Simulation summary

At the rev-vdW-DF2 level, Li<sub>4</sub>GaBr<sub>5</sub> (space group No. 87) shows a mean electron effective mass of 0.40 electron masses.
According to r2SCAN meta-GGA, Cs6B2SO5 (space group Pm) has a mean electron effective mass of 0.75 electron masses.
According to vdW-DF3-opt1, Li<sub>3</sub>PSe<sub>4</sub> (lithium tetraselenophosphate) (space group No. 31) has a mean electron effective mass of 0.66 electron masses.
According to BEEF-vdW, Al7P4SbAs2 (space group P1) (remark: doubtful) has a mean electron effective mass of 0.34 electron masses.
According to LDA+SOC, FrNa<sub>2</sub>AsS<sub>4</sub> (space group No. 121) has a mean electron effective mass of 0.87 electron masses.
At the HISS level, SnGe<sub>4</sub>Si<sub>7</sub> (space group No. 156) shows a mean electron effective mass of 0.26 electron masses.
At the HSE06 hybrid DFT level, Pb<sub>7</sub>S<sub>5</sub>Se<sub>2</sub> (space group No. 166) (remark: doubtful) shows a mean electron effective mass of 0.16 electron masses.
At the DFT (PBEsol) level, Ra<sub>2</sub>ZnF<sub>6</sub> (space group No. 164) shows a mean electron effective mass of 0.38 electron masses.
At the PBEsol+D3(BJ) level, Mg<sub>3</sub>HgS<sub>2</sub>SeTe (space group No. 8) shows a mean electron effective mass of 0.16 electron masses.
According to DFT-LDA, K4H3Br (space group Pmmm) has a mean electron effective mass of 0.49 electron masses.
At the r2SCAN meta-GGA level, Mg<sub>5</sub>S<sub>4</sub>Se (space group No. 12) (remark: doubtful) shows a mean electron effective mass of 0.34 electron masses.
At the DFT (PBEsol) level, Rb3BrI2 (space group P-3m1) shows a mean electron effective mass of 0.34 electron masses.
According to DFT (PBEsol), B4AsP3 (space group P-43m) has a mean electron effective mass of 0.36 electron masses.
At the rSCAN level, Al5As4Sb (space group I-4m2) shows a mean electron effective mass of 0.35 electron masses.
According to r2SCAN meta-GGA, Li<sub>2</sub>CdSnSeSTe<sub>2</sub> (space group No. 8) (remark: doubtful) has a mean electron effective mass of 0.28 electron masses.
According to DFT (PBEsol), Sn4Se5S3 (space group Cm) (remark: doubtful: the gap is so narrow that the bands may be inverted) has a mean electron effective mass of 0.32 electron masses.
According to mBEEF, CsRb<sub>2</sub>KAu<sub>2</sub>Bi<sub>2</sub> (space group No. 6) has a mean electron effective mass of 0.27 electron masses.
According to PBEsol+D3(BJ), BeMg3TeS3 (space group R3m) has a mean electron effective mass of 0.31 electron masses.
According to DFT (PBEsol), K<sub>2</sub>TlVSe<sub>4</sub> (space group No. 121) has a mean electron effective mass of 1.14 electron masses.
According to SCAN, In<sub>5</sub>AlP<sub>3</sub>As<sub>3</sub> (space group No. 156) has a mean electron effective mass of 0.05 electron masses.
At the DFT-LDA level, AgAl<sub>2</sub>Te<sub>3</sub>I (space group No. 8) shows a mean electron effective mass of 0.17 electron masses.
At the rev-vdW-DF2 level, Zn<sub>2</sub>In<sub>2</sub>O<sub>5</sub> (space group No. 160) shows a mean electron effective mass of 0.15 electron masses.
At the LAK level, NaCuAl<sub>2</sub>O<sub>4</sub> (space group No. 166) (1/1 superlattice) shows a mean electron effective mass of 0.67 electron masses.
At the HSE06 hybrid DFT level, RbKLiP (space group No. 186) shows a mean electron effective mass of 0.20 electron masses.